Ge at an Ti site in a-TiB2, sample mean, one value per site; r²SCAN (remark: not checked against measurements; a learned potential made the glass; some hops end in hardly any well; other atoms move most in some hops; sites were chosen for an easy hop of the host's atom); barrier to hop into a neighbouring Ti vacancy 0.78 eV
surface reaction CH3CH2OH(ads) → CH3CH2O(ads) + H(ads) on Ir(111) precovered with 1.9 ethylcyclopentadienyl groups per nm², surface cell area 1.61 nm²; optB88-vdW//rev-vdW-DF2 (remark: not checked against measurements); reaction energy (each species adsorbed separately) 0.22 eV
gas-phase reaction of Pt(CH2CHCH2)2 with CH4 giving the oxidative-addition product PtH(CH2CHCH2)2(CH3); ωB97M-V//ωB97X-D3(BJ) (remark: this method missed its lab check on transition metals' reaction enthalpies; a species has a lower, rearranged form); reaction enthalpy at 298 K 116.6 kJ/mol; Gibbs energy of reaction at 100 °C and 1 bar 166.9 kJ/mol; Gibbs energy of reaction at 200 °C and 1 bar 180.5 kJ/mol; Gibbs energy of reaction at 300 °C and 1 bar 193.9 kJ/mol; Gibbs energy of reaction at 400 °C and 1 bar 207.2 kJ/mol
Li and Ti co-doped wurtzite AlN (8.33% and 16.7% of cation sites, respectively), 0 GPa, one Al36Ti8Li4N48 quasirandom supercell, spatially uniform +P to −P switching through P6_3/mmc; HSE06 on r2SCAN+rVV10 geometries; calculated band gap (at the transition state) 2.2 eV
Si monovacancy in the vicinity of the Si0.5Ge0.5(001)/SiO2 interface with Si0.5Ge0.5 biaxially strained to the Si lattice parameter, 4.9 Å deep in Si0.5Ge0.5 from interface 1, site coordinated by 2 Ge and 2 Si; HSE06 (remark: one site in one model; a nearby site is lower; a lower state of another sort isn't counted; this method missed its lab check; includes rebonding); vertical level above valence band of Si0.5Ge0.5 (charge -1 to -2) 0.68 eV; relaxation energy after the vertical transition (charge -1 to -2) 0.22 eV; vertical level above valence band of Si0.5Ge0.5 (charge -2 to -1) 0.20 eV; relaxation energy after the vertical transition (charge -2 to -1) 0.27 eV; mass-weighted displacement ΔQ between the charge states (-1/-2) 6.1 amu^½ Å
bare (10-10) face of GaN, surface Ga atom (bonded to 3 N, and to C of the adsorbate; 0.1 Å above the adsorbate-free surface's top heavy atom; one of 2 alike) beside reacted AlMe3 (split into CH3Al (on Ga and N) and 2 × CH3 (on Ga)), surface coverage 1.01 nm⁻²; PBEsol ΔSCF on r2SCAN+rVV10 geometries (remark: its lab check passed, but had no case like this; its calibration, in a metal, may not carry over; other products may be lower); core-level Ga 2p3/2 binding energy (from the vacuum level of the adsorbate-free surface, calibrated to one measured line) 1121.52 eV
HfZrO4 (space group Pc), Sc on Hf's site next to Ta on Hf's site, polar orthorhombic phase, Hf and Zr in alternate (001) planes, charge +1, spin 1/2, about C1 symmetry, nucleus: O with 1 Sc at 2.16 Å, 1 Hf at 2.25 Å and 1 Zr at 2.27 Å, with the most spin; r2SCAN on HSE06 geometries (remark: in a test radical the isotropic part was over 25% off the all-electron value); isotropic ¹⁷O hyperfine coupling a -84.9 MHz; axial ¹⁷O hyperfine coupling b (A∥ = a + 2b) -106 MHz
Cu(iPr-amd)(g) + TiCl4(g) → CuCl(g) + Ti(iPr-amd)Cl3(g), iPr-amd: N,N'-diisopropylacetamidinate; ωB97M-V//ωB97X-D3(BJ) (remark: not checked against measurements); reaction enthalpy at 298 K -81.1 kJ/mol; Gibbs energy of reaction at 100 °C and 1 bar -76.6 kJ/mol; Gibbs energy of reaction at 200 °C and 1 bar -75.3 kJ/mol; Gibbs energy of reaction at 300 °C and 1 bar -74.2 kJ/mol; Gibbs energy of reaction at 400 °C and 1 bar -73.0 kJ/mol
aluminum nitride (AlN), Si on the N site, charge state -1; r2SCAN + T-matrix (remark: not checked against measurements; the defect's scattering is probably a little low; a charged defect's resonance can depend on the cell's size; the change in the bonds probably reaches beyond the atoms calculated); lowest resonant phonon-scattering frequency (sharp or broad, from the scattering phase shifts) 5.0 THz
pentatitanium trisilicide (Ti5Si3) (space group P6_3/mcm), N bound to the Ti vacancy, ground-state Ti vacancy site, 5 Ti around N, vacancy formation counted, N referenced to gas-phase N2, removed Ti to the element; r2SCAN+rVV10 on rescaled r2SCAN geometries (remark: not checked against measurements; a site further from the vacancy may bind it more); solution energy (without zero-point energy) 0.04 eV; solution energy (with zero-point energy from r2SCAN) 0.05 eV
hydroxylated w-ZnO(0001) with a bridging OH coverage of 5.6 nm⁻², C atom (in C3H10NOSn; bonded to 3 H and N; one of 2 alike) of the adsorbed product of the step O-SnMe(NMe2)2* + H2O → O-SnMe(NMe2)(OH)* + HNMe2 (earlier: SnMe(NMe2)3 binds at O-H and loses NMe2 as HNMe2), surface coverage 0.92 nm⁻²; r2SCAN ΔSCF on r2SCAN+rVV10 geometries (remark: not checked against measurements; the slab has an unscreened polarization field; the product may have lower forms); core-level C 1s binding-energy shift (relative to C bonded to 3 H and N in gaseous SnMe(NMe2)3) -1.91 eV; initial-state part of the C 1s shift (relative to C bonded to 3 H and N in gaseous SnMe(NMe2)3) -0.67 eV; final-state (screening) part of the C 1s shift (relative to C bonded to 3 H and N in gaseous SnMe(NMe2)3) -1.24 eV
amorphous indium gallium zinc oxide with an atomic ratio of In:Ga:Zn = 1:4:1, O atom (bonded to 3 Ga; to 2 Ga without the defect; 3.53 Å from the defect) at an O vacancy with one H 2.5 Å away (charge +1; as H on metal; the missing O was bonded to 3 Ga; the metals nearest to the vacant site are Ga at 1.8 Å, Ga at 2.2 Å, Ga at 2.3 Å, Zn at 2.8 Å and Ga at 3.1 Å); r²SCAN (remark: such values missed their lab check; a learned potential made the glass); quadrupole coupling C_Q of ¹⁷O -5.51 MHz; field-gradient asymmetry η 0.76